GGA-PBE predicts that ordered AlSb0.25P0.25As0.5 (space group Pm) has a calculated VBM–CBM gap of 0.73 eV.
GGA-PBEsol gives cubic BaZrO3 (space group Pm-3m) (-2% biaxial strain in the (111) plane) a total energy per atom referenced to zero strain of 11.53 meV atom⁻¹ and a mean in-plane stress (negative in compression) of -6.436 GPa.
GGA-PBEsol predicts that ordered KTa0.5Nb0.5O3 (space group R3m) (P = 6 GPa) has a cell volume per atom of 12.3 Å³ per atom.
SCAN predicts that ordered RuGe0.75Si0.25 (space group R3) (remark: doubtful: the gap is so narrow that the bands may be inverted) has a directional harmonic mean hole mass ⟨1/mh*⟩⁻¹ of 1.349 mₑ.
r2SCAN meta-GGA predicts that Ta2O5 (space group I4/mmm) has a crystal density of 5.548 g/cm³, a mean nearest-neighbour distance of 1.910 angstrom, a cell parameter a of 5.260 angstrom, a c-axis lattice parameter of 9.560 angstrom and a shortest Ta nearest-neighbor distance of 1.888 angstrom. Measurements on Ta2O5 (β (orthorhombic)) find a density of 8.18 g/cm³ (296 K).
GGA-PBE gives ordered Sn0.5Ge0.5 (space group P63mc) (uniaxial [11-20] strain of +0.8%) a cell volume per atom of 30.1 Å³ per atom.
HSE06@PBE predicts that Zr2GeSiO8 (space group I-4) (-1% biaxial strain in the (100) plane) has a calculated Eg (direct) of 6.212 eV.
GGA-PBE gives intermetallic MgV4Ru (space group I4/mcm) a formation energy per atom of 0.44 eV per atom.
PET-MAD-S 1.6 (machine-learned potential) predicts that Hg6SeTe5 (space group Cm) has a formation energy per atom of -0.22 eV per atom.
r2SCAN+D3(BJ) gives trigonal elemental selenium (space group P3221) (uniaxial [11-20] strain of -1.5%) (remark: doubtful) a directional harmonic mean hole mass ⟨1/mh*⟩⁻¹ of 0.380 mₑ. Experiment gives unstrained Se (trigonal, P3121) a hole mass of 1.4 m_e (density-of-states).
r2SCAN meta-GGA gives Re3Mn3In2C2 (space group Pmmm) (remark: not the ground state; doubtful) a cell volume per atom of 13.8 Å³ per atom.
PET-MAD-S 1.6+D3(BJ) (machine-learned potential) gives marcasite-type ruthenium diantimonide (remark: without LO-TO splitting) a maximum zone-center phonon frequency (no LO-TO splitting) of 243 cm^-1.